| crystal | symmetry | case | method | remark | result | expt. |
|---|---|---|---|---|---|---|
| Mn3Ge | P63/mmc | - | revTPSS | - | largest on-site spin moment 1.658 μ_B | ordered moment = 2.4 μB (D0_19, for Mn, 77 K, composition Mn3.4Ge) |
| zinc-blende NW | - | - | DFT-PBE | doubtful | Fermi-surface average of vF 4.700 10⁵ m/s | - |
| B4CoFeMo4 | P4/m | under biaxial strain of -1% in the (110) plane | DFT (LDA) | - | density of electronic states g(E) within roughly 0.2 eV on either side of the Fermi level 0.589 states/eV per atom; spin polarisation near the Fermi level -12.68 %; largest on-site spin moment 1.984 μ_B | - |
| ScVAs3I3 | Pm | -2.4% biaxial strain in the (001) plane | DFT (LDA) | - | net magnetic moment μ 0.28 μ_B/atom | - |
| NbP | Fm-3m | - | DFT-PBE | - | density of electronic states g(E) within roughly 0.2 eV on either side of the Fermi level 0.807 states/eV per atom; total energy with respect to the I41md structure 399.5 meV/atom | - |
| MoN2V | P4/mmm | - | DFT-PBEsol | - | atomic volume 9.3 Å³/atom | - |
| MgHgW2O8 | P2 | - | DFT-PBE | - | directional harmonic mean hole mass ⟨1/mh*⟩⁻¹ 2.057 mₑ | - |
| PtSi4Ti3 | Pm | - | DFT (LDA) | - | computed band gap 0.00 eV | - |
| CaSrO4 | I422 | +3% uniaxial strain along [001], other dimensions held | CHGNet 0.3.0 (machine-learned potential) | - | strain energy 6.456 meV/atom; uniaxial tensile stress (negative in compression) 4.984 GPa | - |
| ordered InSb0.625As0.375 | Pm | - | PET-OMat-S (machine-learned potential) | - | bulk elastic modulus 40 GPa | - |
| ordered In0.75Ga0.25Te | I422 | - | DFT-r2SCAN | - | lattice constant a 8.468 Å; length of lattice vector c 7.186 Å; density ρ 5.958 g cm⁻³; average nearest-neighbour interatomic distance 3.019 Å; shortest Ga–X distance (X in the first shell) 3.584 Å; distance from Ga to its farthest first-shell neighbor 3.593 Å | - |
| CsF4Mn | P4/n | - | PBE+U | - | net magnetic moment μ 0.67 μ_B/atom | - |
| Gd2MnO6Ru | Fm-3m | lattice parameters set to La2RuMnO6 values | PBE+U | - | largest on-site spin moment 6.854 μ_B | - |
| TaNbCSi | R3m | - | DFT-PBE | - | density of electronic states g(E) within roughly 0.2 eV on either side of the Fermi level 0.672 states/eV per atom; Fermi-surface average of vF 4.988 10⁵ m/s | - |
| spinel GeNi2O4 | - | under biaxial strain of -0.8% in the (001) plane | PET-OMat-S (machine-learned potential) | - | atomic volume 10.2 Å³/atom | - |
| O2Si | Cc | - | DFT-PBEsol | doubtful | directional harmonic mean hole mass ⟨1/mh*⟩⁻¹ 2.485 mₑ | - |
| CsVSi2O6 | Pmn21 | - | DFT-r2SCAN | - | largest on-site spin moment 1.840 μ_B | - |
| GeSiV | Fdd2 | - | SevenNet-l3i5 (machine-learned potential) | - | bulk elastic modulus 169 GPa | - |
| Ge3N4 | P31c | - | DFT-PBE | - | atomic volume 12.8 Å³/atom | - |
| body-centered cubic Mo | - | under biaxial strain of +1.5% in the (001) plane | PW91 | - | density of electronic states g(E) within roughly 0.2 eV on either side of the Fermi level 0.644 states/eV per atom; Fermi-surface average of vF 7.664 10⁵ m/s | - |
| BaCaO6Ti2 | Pm | P = 12 GPa | PW91 | - | atomic volume 11.7 Å³/atom | - |
| ordered Sc0.5In0.5N | P4/nmm | - | DFT-r2SCAN | - | computed band gap 0.87 eV | - |
| CHfN3Zr3 | Amm2 | - | rVV10 | - | density of electronic states g(E) within roughly 0.2 eV on either side of the Fermi level 0.267 states/eV per atom | - |
| CoFe5Mn | Cm | under biaxial strain of +1.5% in the (100) plane | DFT-PBEsol | - | computed band gap 0.00 eV | - |